compound, system, method, remark, result
"SiH3N(CH3)2(ads) → N(CH3)2(ads) + SiH3(ads) on TaSi2(10-12) (Si termination, I precoverage 6.5 nm⁻²)", supercell area of 1.53 nm², harmonic transition-state theory on RPBE//rev-vdW-DF2, "the surface itself rearranges; the layer rearranges into a higher form than its reference, and a lower one may exist; the search may have missed a lower arrangement of the layer; may be too fast, as any rise to the separated fragments isn't counted", "log10(reaction probability per collision from the gas) at 300 °C, site blocking by the layer ignored -45.7"
reaction Ti(N(CH3)2)2Cl2* → Ti(N(CH3)2)Cl2* + N(CH3)2* on Si-terminated C54-TiSi2(111) precovered with 17.6 Ti per nm², supercell area of 1.36 nm², harmonic transition-state theory on r2SCAN+rVV10//rev-vdW-DF2, "the same calculation in rev-vdW-DF2 missed its lab check on clean surfaces' barriers; the program warned about an electronic state; may be too fast, as any rise to the separated fragments isn't counted", log10 of the probability of reaction per surface impingement from the gas at 300 °C 0.0